- nickel trialuminide (NiAl3) (space group #12), (010) surface plane, t_film = 8.3 Å: DFT (PBE) average DOS within approximately ±0.2 eV of the Fermi level 0.408 states/eV per atom
- B2 NiMn(110), t_film = 10.3 Å: DFT (PBE) average DOS within approximately ±0.2 eV of the Fermi level 0.596 states/eV per atom, spin polarisation near the Fermi level -33.22 %, maximum atom-resolved spin moment 3.616 μ_B
- I1 Ni2 P1 (space group #8): DFT (PBE) average DOS within approximately ±0.2 eV of the Fermi level 0.666 states/eV per atom, mean carrier speed at the Fermi energy 3.619 10⁵ m/s
- Ni1 Pd1 Si2, (010)-oriented slab, ~12 Å thick, indexed on the ordered crystal's axes, outermost Pd replaced by Ir: DFT (PBEsol) average DOS within approximately ±0.2 eV of the Fermi level 0.392 states/eV per atom
- N3 Nb1 Ti1 Zr1(010) (space group #44), t_film = 6.6 Å: DFT (PBE) average DOS within approximately ±0.2 eV of the Fermi level 0.398 states/eV per atom
- NbWTe4 (space group Cm): DFT (PBE) average DOS within approximately ±0.2 eV of the Fermi level 0.505 states/eV per atom
- Na3As-type Rb3As (space group P63/mmc): DFT (PBE) (remark: doubtful) average DOS within approximately ±0.2 eV of the Fermi level 0.094 states/eV per atom
- LaSn2 (space group Cmmm), (100) surface, 4.5 Å film: DFT (PBEsol) average DOS within approximately ±0.2 eV of the Fermi level 0.873 states/eV per atom
- B27 titanium monosilicide(100), t_film = 9.7 Å: DFT (PBEsol) average DOS within approximately ±0.2 eV of the Fermi level 0.560 states/eV per atom
- B20 AuBe(001), t_film = 4.7 Å: DFT-LDA average DOS within approximately ±0.2 eV of the Fermi level 0.381 states/eV per atom
- LiFe2ZnAs2 (space group Pmma), (110) surface, 3.8 Å film: vdW-DF (remark: doubtful) average DOS within approximately ±0.2 eV of the Fermi level 1.052 states/eV per atom
- L10 AuAg (space group P4/mmm), (110) surface, 10.3 Å film: PW91 average DOS within approximately ±0.2 eV of the Fermi level 0.239 states/eV per atom